Simulation summary

HSE06 run on aluminium nitride (AlN), Ca dopant on an Al site (Ca_Al), charge +1, spin 1, about Cs symmetry, nucleus: N with 4 Al at 1.85 to 1.90 Å, 2.82 Å from the atom with the most spin, mean of 2 alike finished: principal component of A(¹⁴N) with the smallest absolute value = 0.00 MHz, intermediate-magnitude principal value of the ¹⁴N hyperfine tensor = -0.04 MHz, ¹⁴N HFC tensor principal value of greatest magnitude = 4.88 MHz, core spin-polarisation contribution to the ¹⁴N Fermi contact term = -1.56 MHz